DFT results

Q: What does r2SCAN give for the (110) surface of Ta3Sn (Pm-3n) (ending in Sn over Ta)?
A: The WF is 4.64 eV.

Task: estimate the r2SCAN with HSE06 band edges result for a Ca-on-Sr antisite (Ca_{Sr}) in CaO3Sr2 (P-3m1) (growth conditions giving the lowest defect formation energy).
Answer: E_form at the VBM (q = 0) 0.10 eV

Task: estimate the r2SCAN result for a random alloy of Zn0.375Mg0.625GeP2 (I-42d).
Answer: ΔH_f -0.35 eV atom⁻¹

Task: estimate the r2SCAN+rVV10 result for the AsBi3S6 (130) surface (Cmc21) (terminated by 2 S over Bi).
Answer: surface energy γ 0.29 J m-2